Simulation summary

| crystal | symmetry | method | result | measured |
|---|---|---|---|---|
| KMg2AlS4 | #121 | HSEsol | net moment 0.00 μB/atom | - |
| ScZrBi | #139 | DFT (PBE) | shear modulus 28 GPa; Young's modulus 74 GPa | - |
| Cr7Ni2Sb8 | #1 | DFT (r2SCAN) | largest atomic moment 3.43 μB; magnetisation 0.79 T; size of the spin polarisation at Fermi level 50 %; lead of parallel spins over the best other order 4.2 meV per magnetic atom | - |
| SrGe2S5 | #8 | DFT (r2SCAN) | density 2.97 g/cm³; energy above competing phases 75 meV/atom; cohesive energy 3.91 eV/atom | - |
| ThGeO4 | I41/a | PBE0 | computed least direct gap 6.88 eV; density 8.04 g/cm³; energy above competing phases 16 meV/atom | density = 8.05 g/cm³ (scheelite (α), X-ray density) |
| Rb2RaMgBr6 | #225 | DD-RSH-CAM with spin-orbit coupling | computed excess of the least direct gap over the band gap by DD-RSH-CAM 0.00 eV | - |
| KTiCuAs2 | #119 | r²SCANh | energy of formation -0.78 eV/atom | - |
| ZrCuAl | Imma | DFT (r2SCAN) | net moment 0.35 μB/atom | - |